Computed values

Compound, Space group, System, Theory, Remark, Result
Zn₃Mg₃Se₅Te, P3m1, -, DFT-PBEsol, -, lowest optical phonon frequency at Γ (imaginary shown as negative) 24.49 1/cm
NaLaVO4, P4/nmm, -, DFT-PBEsol, not the ground state, magnetic moment 0.11 Bohr magnetons per atom
half-Heusler LiZnAs, F-43m, -, PET-OMat-S (machine-learned potential), -, volume 17.7 Å³/atom
Mg2Zn2SeTe3, P-4m2, -, DFT (r2SCAN), -, E_f -0.84 eV per atom
Na2AlGaS4, I-4, -, DFT-PBEsol, -, lowest optical phonon frequency at Γ (imaginary shown as negative) 87.71 1/cm; average electronic part of the relative permittivity 4.447; long-wavelength refractive index n_∞ averaged over polarisation directions 2.109; optical birefringence (extraordinary minus ordinary) -0.003
KLi₆AsO₆, R3̄m, -, AM05, -, directional harmonic mean hole mass ⟨1/m_h*⟩⁻¹ 1.694 m₀
Ru₂CuNi, P4mm, -, DFT-PBEsol, -, lowest optical phonon frequency at Γ (imaginary shown as negative) 145.4 1/cm; basal-plane resistivity due to electron-phonon scattering at 300 K 13.87 uOhm cm; phonon-limited resistivity along the c axis at 300 K 20.03 uOhm cm; electron-phonon interaction constant lambda 0.476; electron MFP at 300 K 4.460 nm
AgCd₂GaTe₄, I4̄2m, -0.5% biaxial strain in the (001) plane, hybrid DFT (HSE06), -, calculated minimum direct energy gap 1.363 eV; total energy per atom referenced to zero strain 0.231 meV/atom; mean in-plane stress σ_∥ (positive = tensile) -0.226 GPa